First-principles data

compound	symmetry	system	theory	remark	result
α-quartz SiO2	-	substitutional aluminum on the silicon site complexed with substitutional magnesium on the silicon site (Al(Si)–Mg(Si)), lowest-energy configuration for each charge state	r²SCAN	the pair may not be bound; the supercell may bias an open shell's anisotropy; not checked against measurements	min eig(Pij), elastic dipole tensor, q = -2, EF − E_VBM = 0 (positive for expansion) 1.5 eV; intermediate principal component of the defect elastic dipole in charge state -2, Fermi energy at the valence-band maximum, positive for a defect that expands the host 4.5 eV; highest elastic dipole principal value for the defect with charge -2, Fermi level at the top of the valence band (expansion positive) 9.5 eV
4H-SiC	P63mc	As on Si's site next to Sc on Si's site, in its lowest form at each charge	DD-r2SCAN	not checked against measurements	min eig(Pij), elastic dipole tensor, q = +1, EF − E_VBM = 0 (positive for expansion) 9.0 eV; intermediate principal component of the defect elastic dipole in charge state +1, Fermi energy at the valence-band maximum, positive for a defect that expands the host 19.5 eV; highest elastic dipole principal value for the defect with charge +1, Fermi level at the top of the valence band (expansion positive) 19.9 eV
bixbyite In2O3	Ia-3	Ge on In's site next to Zn on In's site, in its lowest form at each charge	DD-r2SCAN	not checked against measurements	lowest principal elastic dipole moment at charge 0 (positive sign: defect expands the lattice) -19.7 eV; second-largest principal component of the elastic dipole tensor for charge state 0 (positive if the defect expands the lattice) -15.6 eV; largest principal value of the elastic dipole tensor in charge state 0 (positive for lattice expansion) -14.0 eV
ZrSiO4	I41/amd	Al on Si's site next to P on Si's site, in its lowest form at each charge	DD-r2SCAN	the pair may not be bound; not checked against measurements	min eig(Pij), elastic dipole tensor, q = -2, EF − E_VBM = 0 (positive for expansion) 11.4 eV; intermediate principal component of the defect elastic dipole in charge state -2, Fermi energy at the valence-band maximum, positive for a defect that expands the host 13.4 eV; highest elastic dipole principal value for the defect with charge -2, Fermi level at the top of the valence band (expansion positive) 29.0 eV
monoclinic HfO2	-	substitutional fluorine on the oxygen site complexed with substitutional lutetium on the hafnium site (F(O)–Lu(Hf)), lowest-energy configuration for each charge state	HSEsol	the supercell may bias an open shell's anisotropy; not checked against measurements	min eig(Pij), elastic dipole tensor, q = -1, EF − E_VBM = 0 (positive for expansion) 5.8 eV; intermediate principal component of the defect elastic dipole in charge state -1, Fermi energy at the valence-band maximum, positive for a defect that expands the host 7.8 eV; highest elastic dipole principal value for the defect with charge -1, Fermi level at the top of the valence band (expansion positive) 13.7 eV
cubic Y2O3	Ia-3	Hf on Y's site next to N on O's site, in its lowest form at each charge	r²SCAN	the supercell may bias an open shell's anisotropy; not checked against measurements	min eig(Pij), elastic dipole tensor, q = +1, EF − E_VBM = 0 (positive for expansion) -7.4 eV; intermediate principal component of the defect elastic dipole in charge state +1, Fermi energy at the valence-band maximum, positive for a defect that expands the host -4.2 eV; highest elastic dipole principal value for the defect with charge +1, Fermi level at the top of the valence band (expansion positive) -3.2 eV
tetragonal HfSiO4	No. 141	iron at an interstitial site (Fe(i)), in the lowest-lying minimum on its diffusion path	r²SCAN	the supercell may bias an open shell's anisotropy; not checked against measurements	lowest principal elastic dipole moment at charge 0 (positive sign: defect expands the lattice) 9.2 eV; second-largest principal component of the elastic dipole tensor for charge state 0 (positive if the defect expands the lattice) 10.8 eV; largest principal value of the elastic dipole tensor in charge state 0 (positive for lattice expansion) 13.1 eV
C	Fd-3m	As on C's site next to interstitial C, in its lowest form at each charge	DD-r2SCAN	the spin is unsure	min eig(Pij), elastic dipole tensor, q = +1, EF − E_VBM = 0 (positive for expansion) 43.4 eV; intermediate principal component of the defect elastic dipole in charge state +1, Fermi energy at the valence-band maximum, positive for a defect that expands the host 48.8 eV; highest elastic dipole principal value for the defect with charge +1, Fermi level at the top of the valence band (expansion positive) 94.6 eV